Computed values

| Crystal | Symmetry | Case | Method | Result | experimental value |
|---|---|---|---|---|---|
| CsLaIn2Br6 | R3 | - | hybrid DFT (HSE06) | calculated width of the largest electronic gap close to EF 3.511 eV; calculated energy gap between occupied and unoccupied states 3.511 eV | - |
| tetragonal silver cadmium iodide | I-42m | - | vdW-DF2 | calculated width of the largest electronic gap close to EF 1.579 eV; calculated energy gap between occupied and unoccupied states 1.579 eV | - |
| S (sulfur) | P3_221 | substitutional cadmium impurity (Cd_S) (site 1 of 2), 5.56% Cd doping | evGW0@r²SCAN | calculated width of the largest electronic gap close to EF 2.389 eV; calculated energy gap between occupied and unoccupied states 2.389 eV | undoped S (orthorhombic, Fddd): band gap = 2.6 eV |
| CuAsO4 | I-4 | zinc atom occupying a copper lattice site (Zn_Cu), on 1 of 4 sublattice sites | hybrid DFT (HSE06) | calculated width of the largest electronic gap close to EF 2.917 eV; calculated energy gap between occupied and unoccupied states 0.763 eV; net spin magnetic moment per cell 1 μ_B; largest atomic spin magnetic moment 0.159 μ_B | - |
| BiCsO2 | C2/c | neutral copper interstitial (Cu_i), 32-site supercell | hybrid DFT (HSE06) | calculated width of the largest electronic gap close to EF 1.314 eV; calculated energy gap between occupied and unoccupied states 1.314 eV; net spin magnetic moment per cell 1 μ_B; largest atomic spin magnetic moment 0.207 μ_B | - |
| Bi2Sb4Se4Te5 | P1 | - | HSE06+D3(BJ) | calculated width of the largest electronic gap close to EF 0.356 eV; calculated energy gap between occupied and unoccupied states 0.356 eV | - |
| CuNa5O2Te | P4/mmm | - | mBEEF | calculated width of the largest electronic gap close to EF 2.128 eV; calculated energy gap between occupied and unoccupied states 2.128 eV | - |
| ordered ZnS0.5Se0.5 | Cm | chlorine atom occupying a sulfur lattice site (Cl_S) (site 1 of 3), on 1 of 9 sublattice sites | vdW-DF2 | calculated width of the largest electronic gap close to EF 1.044 eV; calculated energy gap between occupied and unoccupied states 0.000 eV | - |